Computed values

tetragonal Al2 Co1 Cu1 Pt2 Ti2 (space group P-4m2) by GGA-PBEsol (remark: not the ground state) -> ΔE_f -0.7 eV atom⁻¹
tetragonal Rh1 Zr8 (space group I4/mmm) by BEEF-vdW -> ΔE_f -0.1 eV atom⁻¹
tetragonal Pt2 Ta3 (space group I4/mmm) by MACE-MPA-0 (machine-learned potential) -> ΔE_f -0.5 eV atom⁻¹
rutile SnO2 (space group P42/mnm) by RPA@r²SCAN -> ΔE_f -1.9 eV atom⁻¹; vs experimental value: formation enthalpy = -580.7 kJ/mol (tetragonal, 298 K)
tetragonal Ho1 I1 O4 Y2 (space group P4/mmm) by r²SCAN -> ΔE_f -3.5 eV atom⁻¹
rhombohedral As2 Br1 Ca4 H1 (space group R-3m) by SCAN -> ΔE_f -1.4 eV atom⁻¹
tetragonal Fe2 Ga1 Si1 (space group P4/mmm) by MS-B86bl -> ΔE_f -0.3 eV atom⁻¹
cubic Fe1 Pt1 Ta1 Ti1 (space group F-43m) by DFT-LDA -> ΔE_f -0.4 eV atom⁻¹
Hg3Sn2Se5 (space group I4/mmm) by PET-OMat-S (machine-learned potential) -> ΔE_f -0.2 eV atom⁻¹
rhombohedral Co1 Li2 Mg1 N2 (space group R3m) by PET-OMat-S (machine-learned potential) (remark: not the ground state) -> ΔE_f -0.3 eV atom⁻¹
Sc4PAsBi2 (space group Imma), C2/m order with 46% unlike pairs by r²SCAN -> ΔE_f -1.2 eV atom⁻¹
tetragonal Al2 Cu1 Ga1 Mo2 (space group I4/mmm) by GGA-PBEsol -> ΔE_f 0.0 eV atom⁻¹
monoclinic Br5 Ca1 Ti1 (space group C2/c) by DFT-LDA (remark: doubtful: it includes the strain energy of another functional's geometry) -> ΔE_f -1.7 eV atom⁻¹
orthorhombic magnesium gallate (space group Pnma) by GGA-PBEsol -> ΔE_f -2.2 eV atom⁻¹
orthorhombic ordered CaS0.25Se0.75 (space group Cmmm) by r²SCAN -> ΔE_f -2.3 eV atom⁻¹
cubic lanthanum gallate by vdW-DF-C09 -> ΔE_f -3.0 eV atom⁻¹